{"compound": "In2AlGaN4", "space_group": "P3m1", "method": "PBE+D3(BJ)", "remark": "doubtful: it includes the strain energy of another functional's geometry", "mixing enthalpy with respect to P3m1 InGaN2 and P3m1 InAlN2 [meV per atom]": 2.569}